Simulation summary

With r²SCAN+rVV10, we obtain for bare GaN(10-10) following hydrogen adsorption, 6.1 × 10¹⁴ cm⁻² H added (0.99 nm^2 surface supercell) (remark: from a provisional projection) a ⟨ICOHP⟩ of intact Ga–N back bonds, before modification, surface Ga sites taking up 1 added H of -6.69 eV and an avg. ICOHP (Ga–N back bonds, intact), after modification, surface Ga bound to 1 added H of -5.17 eV.
Calculations on an ordered monolayer of the carboxylic acid C13H23F3O2 (R-COOH → RCOO* + H*, R = 12,12,12-trifluorododecyl, H* on a surface anion) on unmodified HfO2(001) in the monoclinic phase (coverage 2.53 molecules nm⁻², 2 per surface cell) with r²SCAN+rVV10 on rev-vdW-DF2 geometries (remark: not checked against measurements; the surface may rebuild to a lower form; includes a rearrangement of the surface) yield a per-molecule reaction energy ΔEr (from the uncoated surface and gaseous reactant, ΔEr < 0 favorable) of -3.82 eV.
With ωB97X-D3(BJ), we obtain for an intermediate of the gas-phase ligand exchange ScCl3 + BBr3 → ScBrCl2 + BBr2Cl (singlet, with both the old and the new bonds, off the path) a relative entropy at 298 K and 1 bar (vs. separated reactants) of -170.3 J/(mol K), a d(Sc–Br) of the additional bond between the reactants of 2.67 Å, a Sc-Br Mayer bond order (extra bond between the reactants) of 0.52 and a sum of Hirshfeld charges on the atoms of the first reactant of -0.05 e.
Calculations on a Ga atom (bonded to 4 O at 1.81 to 1.87 Å) (the higher in coupling of 2 such) in amorphous gallium-zinc oxide (2:1 Ga:Zn) (pristine structure from quench run 7) with DFT-r2SCAN (remark: such values missed their lab check; a learned potential made the glass) yield a ⁷¹Ga quadrupolar coupling constant C_Q of 12.3 MHz and a quadrupolar asymmetry parameter ηQ of 0.36.
Calculations on the surface step Al(N(CH3)2)2(EtCp)(a) → Al(N(CH3)2)2(a) + EtCp(a) on Al/Ru-terminated RuAl (110) with optB88-vdW//rev-vdW-DF2 (remark: the same calculation in rev-vdW-DF2 missed its lab check; an adsorbate's ring lies on the surface, and has nearly left its metal) yield an ETS − EIS, with the adsorbed reactant as initial state of 0.80 eV.
With optB88-vdW//rev-vdW-DF2, we obtain for the reaction Al(C2H5)2(Cp)* → Al(C2H5)2* + (Cp)* on Al-terminated θ-CuAl2(001) (remark: the same calculation in rev-vdW-DF2 missed its lab check; an adsorbate's ring lies on the surface, and has nearly left its metal) an ETS − EIS, with the adsorbed reactant as initial state of 0.18 eV.
With PBE0-D3(BJ)/SMD//B3LYP-D4, we obtain for the aqueous oxidation of the Si-Si bond of Si(OH)3-SiH2OH (a cluster model of silicon) by H2O2 (3 further explicit waters, etchant at 1 mol/L, multistep oxidation) (remark: this method missed its lab check) a Gibbs free energy of activation ΔG‡ at 25 °C for the greatest climb from the reactants or any previously reached minimum of 82.6 kJ mol⁻¹ and a per-bond log10 TST rate (rate in s⁻¹) for 1 M etchant at T = 25 °C of -1.7.
With DFT-r2SCAN, we obtain for a Zn atom (bonded to 4 O; to 5 O without the defect; 2.78 Å from the defect) at an O vacancy holding two H (charge 0; as two H on metals; the missing O was bonded to 1 In and 2 Zn; nearest metals Zn at 1.9 Å, In at 2.1 Å, Zn at 2.1 Å, Zn at 2.8 Å and Zn at 3.0 Å) in a-In–Ga–Zn–O with cation ratio In:Ga:Zn = 5:1:6 (remark: not checked against measurements; a learned potential made the glass; includes a lasting rearrangement of the glass; with the core hole its sign may differ) a Zn 1s binding energy shift without final-state effects, relative to the Zn average in the defect-free film of 0.28 eV and an initial-state contribution to the Zn 1s binding energy shift, referenced to the same atom with no defect present of 0.19 eV.
Calculations on the etch step (*GeH)(*Si)2Si(OH) + H2O(g) + H2O(g) → (*Si)2Si(OH)2 + *GeH2 + H2O(g) (H2O breaking the Si-Ge dimer bond, with a second H2O as the proton's relay) on Si0.5Ge0.5(100) with each Si–Ge dimer capped by OH at Si and H at Ge, alternating sides along the row (silicon atom with starting bonds of 1.66 Å to oxygen, 2.35 and 2.36 Å to silicon and 2.47 Å to germanium, losing the 2.47 Å bond, 1.22 nm² simulation cell) with transition-state theory on HSE06-D3(BJ)//r²SCAN+rVV10 (remark: r2SCAN+rVV10 missed its lab check on barriers; one random arrangement of the alloy) yield a log10 of the rate constant in s⁻¹ for reaction from the adsorbed state at 25 °C of -8.0, a log10 of the rate constant in s⁻¹ for reaction from the adsorbed state at 250 °C of 0.1 and a log10 of the rate constant in s⁻¹ for reaction from the adsorbed state at 600 °C of 4.3.
With RPBE ΔSCF on r²SCAN+rVV10 geometries, we obtain for a B atom (bonded to 3 C, and to O of the surface) of intact adsorbed BMe3 on Ir(111) slab with a p(2×2) array of O adatoms in threefold fcc positions (¼ monolayer) (at a coverage of 0.98/nm²) (remark: its lab check passed, but had no case like this) a B 1s BE (vs. EF, one-point calibration to experiment) of 187.94 eV.
With DFT-HSE06, we obtain for Y_Hf in ordered Hf0.5Zr0.5O2 [No. 7] (polar orthorhombic phase, Hf and Zr in alternate (001) planes, charge +1, spin 1, about C1 symmetry, nucleus: O with 2 Hf at 2.14 to 2.20 Å, 1 Zr at 2.32 Å and 1 O at 2.36 Å, with the most spin) (remark: a lower, rearranged state exists; the defect's images may have set the spin's place) a local p-channel spin population (PAW-sphere projection) of 0.540 electrons.
With RPBE, we obtain for As occupying Si sites at the coincidence-lattice interface of tetragonal MoSi2(110) against Ti-terminated TiN(111) (A = 0.71 nm² per solute, coincidence lattice of 4:9 surface meshes, azimuthal rotation 0.1°, TiN strained by 0.9% and 0.6%) (remark: not checked against measurements; an idealized interface, with no sites tried inside the TiN) a segregation energy at the most stable site, relative to a substitutional site in bulk MoSi2 (negative = favorable segregation) of -0.38 eV.
With HSE06 on r²SCAN geometries, we obtain for an O atom (bonded to 3 In and 1 Zn; 2.67 Å from the defect) at an O vacancy (charge 0; the missing O was bonded to 2 In, 1 Ga and 1 Zn; nearest metals In at 1.4 Å, Ga at 1.7 Å, In at 2.5 Å, Zn at 2.6 Å and In at 3.5 Å) in a-In–Ga–Zn–O with cation ratio In:Ga:Zn = 10:1:1 (remark: such values missed their lab check; a learned potential made the glass) a ¹⁷O NMR quadrupolar coupling parameter C_Q of -2.53 MHz.
Calculations on hexagonal WC [No. 187] (WC structure, uniaxial tensile stress along [2-1-10] superimposed on a constant 8 GPa hydrostatic pressure, stress and strain measured from the pressurized state) with DFT-PBEsol yield a tensile stress (true) at 15% extension of 61.4 GPa, a tensile stress (true) at 17.5% extension of 65.8 GPa, a tensile stress (true) at 20% extension of 68.6 GPa, a tensile stress (true) at 22.5% extension of 69.2 GPa, a tensile stress (true) at 25% extension of 69.0 GPa and a tensile stress (true) at 27.5% extension of 64.4 GPa.
With G0W0@ωB97X-D3(BJ)//ωB97X-D3(BJ), we obtain for gaseous MoF3Cl2 (name: dichlorotrifluoromolybdenum) (remark: not checked against measurements) a negative of the energy of occupied level 7 relative to vacuum, counted from the highest, degenerate levels grouped of 13.8 eV, a negative of the energy of occupied level 8 relative to vacuum, counted from the highest, degenerate levels grouped of 14.6 eV, a negative of the energy of occupied level 9 relative to vacuum, counted from the highest, degenerate levels grouped of 14.7 eV, a negative of the energy of occupied level 10 relative to vacuum, counted from the highest, degenerate levels grouped of 15.2 eV, a negative of the energy of occupied level 11 relative to vacuum, counted from the highest, degenerate levels grouped of 15.7 eV and a negative of the energy of occupied level 12 relative to vacuum, counted from the highest, degenerate levels grouped of 16.3 eV.
With PBEsol on r²SCAN geometries, we obtain for interstitial Ge in amorphous W50Si20N30 (atom relaxed after insertion at the largest voids, unweighted mean over sites) (remark: the same calculation in r2SCAN missed its lab check; a learned potential made the glass; the glass settled further at some sites; some hops end in hardly any well; a lower path may be missing; other atoms move most in some hops; single hops understate the barrier to diffusion) a lowest single-hop migration barrier of 2.03 eV and a solution energy at the easiest hop's saddle against bulk Ge of 2.21 eV.